First-principles data

free-standing (111) slab of monoclinic (P21/c) HfO2 with 5 cation layers, 6 H2O(ads) per side per cell, cell area 49 Å² by r²SCAN+rVV10 (remark: not checked against measurements) => ⟨d_bond⟩ in cation layer 1 from the surface (both faces averaged) 2.128 Å, ⟨d_bond⟩ in cation layer 2 from the surface (both faces averaged) 2.121 Å, ⟨d_bond⟩ in cation layer 3 from the surface (both faces averaged) 2.123 Å
freestanding ZrO2 membrane with (101) faces and 8 cation layers, derived from the polar oIII polymorph (Pca2_1), c-axis polarization, per 37 Å² cell: 2 extra OH⁻ on the positive side, 2 extra H⁺ on the negative side by r²SCAN+rVV10 (remark: not checked against measurements; it may have no barrier to the lower form; only metastable) => mean bond length in cation plane 1 from the P+ surface 2.041 Å, mean bond length in cation plane 2 from the P+ surface 2.147 Å, mean bond length in cation plane 3 from the P+ surface 2.178 Å, mean bond length in cation plane 4 from the P+ surface 2.163 Å, mean bond length in cation plane 5 from the P+ surface 2.152 Å, mean bond length in cation plane 6 from the P+ surface 2.167 Å
unsupported 6-cation-layer Hf0.5Zr0.5O2 (110) slab cleaved from the tetragonal P42/nmc phase, indexed on a 3.6 × 3.6 × 5.2 Å cell, Hf and Zr in alternate planes, with 1 × (3 O replaced by 2 N) on each face per 26 Å² cell by r²SCAN+rVV10 (remark: not checked against measurements; the film left that phase as it relaxed, and what it became depends on the search) => mean nearest-neighbor cation–anion distance in cation layer 1 from the face with higher E_vac 2.088 Å, mean nearest-neighbor cation–anion distance in cation layer 2 from the face with higher E_vac 2.126 Å, mean nearest-neighbor cation–anion distance in cation layer 3 from the face with higher E_vac 2.136 Å, mean nearest-neighbor cation–anion distance in cation layer 4 from the face with higher E_vac 2.136 Å, mean nearest-neighbor cation–anion distance in cation layer 5 from the face with higher E_vac 2.126 Å, mean nearest-neighbor cation–anion distance in cation layer 6 from the face with higher E_vac 2.088 Å